Simulation summary

According to PBEsol, the Li_Mn defect in Mn3Pt (Pm-3m) (1 in every 24 substituted) (remark: doubtful) has a density of states N(E) averaged over approximately EF ± 0.4 eV of 0.807 states/eV per atom, a spin polarization ratio near the Fermi energy of -13.59 % and a highest spin magnetic moment among all atomic sites of 2.725 Bohr magnetons. According to LDA, the Ge_C defect in Nb2AuC (P6_3/mmc) (1 in every 8 substituted) has a density of states N(E) averaged over approximately EF ± 0.4 eV of 0.628 states/eV per atom. According to SOGGA, a neutral Pd vacancy (site 5 of 5) in CrPd14Te (P4/mmm) (32-atom cell) has a density of states N(E) averaged over approximately EF ± 0.4 eV of 1.217 states/eV per atom, a spin polarization ratio near the Fermi energy of 18.71 %, a total spin moment ms of the cell of 5.194 Bohr magnetons and a highest spin magnetic moment among all atomic sites of 2.967 Bohr magnetons. At the optB88-vdW level, V2Mo2Al3 (R-3m) shows a density of states N(E) averaged over approximately EF ± 0.4 eV of 0.631 states/eV per atom. At the PBEsol level, Fe substituting for Al (site 5 of 7) in WAl4 (P1) (1 in 24) shows a density of states N(E) averaged over approximately EF ± 0.4 eV of 0.389 states/eV per atom, a spin polarization ratio near the Fermi energy of -4.14 %, a total spin moment ms of the cell of 2.746 Bohr magnetons and a highest spin magnetic moment among all atomic sites of 2.256 Bohr magnetons. According to r²SCAN, Sr5Bi3 (P63/mcm) has a density of states N(E) averaged over approximately EF ± 0.4 eV of 0.269 states/eV per atom. According to PBEsol, the W_Sc⁰ defect in Ra2ScWO6 (Fm-3m) (supercell size: 40 atoms) has a density of states N(E) averaged over approximately EF ± 0.4 eV of 0.262 states/eV per atom. At the v2-sregTM level, the Zr_W⁰ defect (site 2 of 2) in Zr3W3N4 (C2) (supercell size: 30 atoms) shows a density of states N(E) averaged over approximately EF ± 0.4 eV of 0.396 states/eV per atom. According to HSE12s, ErAu2Sn (I4/mmm) has a density of states N(E) averaged over approximately EF ± 0.4 eV of 0.288 states/eV per atom, a spin polarization ratio near the Fermi energy of 1.82 % and a highest spin magnetic moment among all atomic sites of 3.042 Bohr magnetons. According to r²SCAN, the V_Zn⁰ defect (next to 3 Au, 4 Cu, 1 Ni and 6 Zn) in NiAuCu2Zn4 (R-3m) (supercell size: 32 atoms) has a density of states N(E) averaged over approximately EF ± 0.4 eV of 0.309 states/eV per atom. At the rMGGAC level, Ba2Pt4Ga3Sb (C222) shows a density of states N(E) averaged over approximately EF ± 0.4 eV of 0.391 states/eV per atom. According to PBEsol, TaMoCuAl8 (Cm) (remark: doubtful: the average over energy may be far from the value at the Fermi level itself, and can even change the other way) has a density of states N(E) averaged over approximately EF ± 0.4 eV of 0.255 states/eV per atom. At the OFR2 level, Ti3Pd5 (P4/mmm) shows a density of states N(E) averaged over approximately EF ± 0.4 eV of 0.718 states/eV per atom. At the HSE06 level, the V_Mo⁰ defect in Chevrel-phase NaMo6Se8 (supercell size: 30 atoms) (remark: doubtful: the average over energy may be far from the value at the Fermi level itself, and can even change the other way) shows a density of states N(E) averaged over approximately EF ± 0.4 eV of 0.267 states/eV per atom. At the r2SCAN+rVV10 level, a neutral Ti-on-Mo antisite (site 3 of 3) in TiMo3S6Se2 (Pm) (24-atom cell) shows a density of states N(E) averaged over approximately EF ± 0.4 eV of 0.519 states/eV per atom. At the HSE06 level, the V_Pd⁰ defect (site 2 of 3) in La2Pd4Zn3In (P-4m2) (supercell size: 30 atoms) shows a density of states N(E) averaged over approximately EF ± 0.4 eV of 0.495 states/eV per atom.